DFT results

We ran DFT (r2SCAN) on Cu6InO8 (space group Fm-3m) and found that its atomic volume is 12.7 Å³ per atom.